At the LAK on r2SCAN geometries level, an In atom (bonded to 6 O at 2.13 to 2.26 Å) in amorphous In2O3 (pristine, quenched model 4) (remark: such values missed their lab check, which had only other elements; a learned potential made the glass) shows a ¹¹⁵In quadrupole coupling C_Q (eQV_zz/h) of 118 MHz.
According to LAK on r2SCAN geometries, an In atom (bonded to 5 O; 3.59 Å from the defect) at interstitial H (charge -1; as a hydroxyl; nearest metals Zn at 2.4 Å, Zn at 2.5 Å, Zn at 2.7 Å, In at 3.2 Å and Ga at 3.3 Å) in reduced-density amorphous InGaZnO4 (ρ = 5.53 g cm⁻³) (remark: such values missed their lab check, which had only other elements; a learned potential made the glass; it may ionize in a larger cell; metals trap two of the electrons, and in HSE06 such forms are almost never as stable as charge +1; includes a lasting rearrangement of the glass) has a ¹¹⁵In quadrupole coupling C_Q (eQV_zz/h) of 194 MHz.